r2SCAN+rVV10 gives P4/nmm HfSiS(001) on Fd-3m MgIn2S4(100) a shortest interatomic distance across the interface of 2.90 Å and an interfacial dipole shift of -1.14 eV.
r2SCAN+rVV10 gives Cmcm InI(010) on P-3m1 La2O2S(0001) a work of separation of 0.40 J/m^2, a shortest interatomic distance across the interface of 2.56 Å and an interfacial dipole shift of 0.45 eV.
r2SCAN+rVV10 predicts that P63/mcm Y5Ge3(10-10) on Fd-3m La2Hf2O7(110) (remark: this method failed a lab check: work of separation) has a work of separation of 1.14 J/m^2.
HSE06 with r2SCAN's spin-orbit shift gives a vertical ZrSeS/WS2 heterostructure of monolayers a calculated energy gap of WS2 of 2.044 eV and a calculated energy gap of ZrSeS of 1.376 eV.